Computed values

Q: What does LAK on r2SCAN geometries give for InGaZnO4 (R3m) with Sb on 11.1% of the Ga sites (1.4×10²¹ cm⁻³) (crystal with Ga and Zn in separate layers, periodic array of neutral dopants, at the undoped r2SCAN lattice, site symmetry m, no spin-orbit coupling) (remark: not checked against measurements; another form is close in energy, and other methods may prefer it; the conduction band edge is ill-defined)?
A: The dopant-induced shift of the lowest CBM sublevel is -0.764 eV, the CB-edge spectral weight in the lowest split level is 66 %, the ΔE of the second-lowest split CBM level (doped minus undoped) is 0.926 eV and the spectral weight carried by the second-lowest level arising from the conduction-band-edge splitting is 33 %.

Task: estimate the LAK on r2SCAN geometries result for the F-43m InSb host with germanium incorporated at 3.12% of the indium lattice positions (4.5×10²⁰ cm⁻³) (regular array of uncharged dopant atoms, r2SCAN+rVV10-optimized cell of the undoped host, spin-orbit effects omitted) (remark: not checked against measurements).
Answer: dopant-induced shift of the lowest CBM sublevel -0.255 eV, CB-edge spectral weight in the lowest split level 72 %, ΔE of the second-lowest split CBM level (doped minus undoped) 0.325 eV and spectral weight carried by the second-lowest level arising from the conduction-band-edge splitting 24 %

Task: estimate the HSE06 on r2SCAN geometries result for diamond (Fd-3m) with In_C defects at a concentration of 2.8×10²¹ cm⁻³ (site fraction 1.56%) (periodic dopants in the neutral charge state, lattice vectors of the r2SCAN-relaxed undoped host, spin-orbit effects omitted) (remark: not checked against measurements).
Answer: spin-down (minority) shift on doping of the lowest branch of the split conduction band edge 0.013 eV, spectral weight of the lowest level of the split conduction band edge (minority spin) 45 %, energy of the second-lowest minority-spin CBM-derived level relative to the undoped CBM 0.101 eV and spectral weight of the 2nd-lowest sublevel of the split CB edge for minority spin 44 %

Q: What does HSE06 on r2SCAN geometries give for AlN (P63mc) with Sn on 2.78% of the Al sites (1.3×10²¹ cm⁻³) (periodic array of neutral dopants, at the undoped r2SCAN lattice, no spin-orbit coupling) (remark: not checked against measurements; the conduction band edge is ill-defined)?
A: The spin-down (minority) shift on doping of the lowest branch of the split conduction band edge is -0.617 eV, the spectral weight of the lowest level of the split conduction band edge (minority spin) is 60 %, the energy of the second-lowest minority-spin CBM-derived level relative to the undoped CBM is 0.516 eV and the spectral weight of the 2nd-lowest sublevel of the split CB edge for minority spin is 39 %.